DFT results

- tetragonal rutile SnO2, H interstitial (H_{i}), charge state +1: PBEsol nearest-neighbor H–O distance 1.01 Å, H–O stretching force constant for the nearest O atom 32.5 eV/Å², H–O distance to the 2nd nearest O atom 1.95 Å, radial H–O force constant kr (2nd closest neighbouring O atom) -2.1 eV/Å², 3rd to 4th shortest H–O interatomic distance 2.34 Å, spring constant for stretching between hydrogen and the 3rd to 4th closest oxygen atoms -0.5 eV/Å²
- monoclinic HfO2 (P2_1/c, #14), H-on-O substitution (H_{O}), three-coordinate oxygen site, defect charge +1: HSE06 nearest-neighbor H–O distance 2.42 Å, H–O stretching force constant for the nearest O atom 2.1 eV/Å², H–O distance to the 2nd nearest O atom 2.46 Å, radial H–O force constant kr (2nd closest neighbouring O atom) 2.1 eV/Å²
- c-In2O3, H interstitial (H_{i}), charge state +1: r2SCAN nearest-neighbor H–O distance 0.99 Å, H–O stretching force constant for the nearest O atom 37.0 eV/Å², H–O distance to the 2nd nearest O atom 1.77 Å, radial H–O force constant kr (2nd closest neighbouring O atom) -1.7 eV/Å², nearest-neighbor H–In distance 2.27 Å, H–In stretching force constant for the nearest In atom 3.0 eV/Å²